First-principles data

When BAs (F$\bar{4}$3m) (in biaxial tension in (110), equal strains in the plane, free along its normal) is calculated with r2SCAN, the true stress averaged over the two in-plane directions at ε$_{biax}$ = 0.8% is 2.84 GPa, the true stress averaged over the two in-plane directions at ε$_{biax}$ = 2% is 6.77 GPa, the true stress averaged over the two in-plane directions at ε$_{biax}$ = 4% is 12.5 GPa, the true stress averaged over the two in-plane directions at ε$_{biax}$ = 6% is 17.2 GPa, the true stress averaged over the two in-plane directions at ε$_{biax}$ = 8% is 20.8 GPa and the true stress averaged over the two in-plane directions at ε$_{biax}$ = 10% is 23.6 GPa.
We ran PBEsol on LiTaO3 (R3c) (LiNbO3-type structure, in biaxial tension in (0001), equal strains in the plane, free along its normal) (remark: past the first instability in r2SCAN) and found that its true stress averaged over the two in-plane directions at ε$_{biax}$ = 8% is 11.6 GPa, its true stress averaged over the two in-plane directions at ε$_{biax}$ = 9.3% is 11.6 GPa, its true stress averaged over the two in-plane directions at ε$_{biax}$ = 10% is 11.6 GPa, its true stress averaged over the two in-plane directions at ε$_{biax}$ = 11% is 11.4 GPa and its true stress averaged over the two in-plane directions at ε$_{biax}$ = 12% is 13.0 GPa.
We ran RPBE on WC (P-6m2) (WC-type structure, in biaxial tension in (0001), equal strains in the plane, free along its normal) and found that its true stress averaged over the two in-plane directions at ε$_{biax}$ = 12% is 58.5 GPa and its true stress averaged over the two in-plane directions at ε$_{biax}$ = 14% is 62.2 GPa.